Simulation summary

Task: estimate the r2SCAN meta-GGA result for tetragonal MoTi3NbN5 (space group No. 107).
Answer: N(E) within ~0.2 eV of E_F 0.472 states/eV per atom

Task: estimate the WC result for orthorhombic Fe2PtNi (space group No. 47) (+1.6% (010) biaxial strain, out-of-plane dimension fixed).
Answer: N(E) within ~0.2 eV of E_F 0.648 states/eV per atom, mean Fermi velocity ⟨v_F⟩ 3.960 10⁵ m/s, spin polarization P close to the Fermi level -47.30 % and highest spin moment of any atom 2.708 μB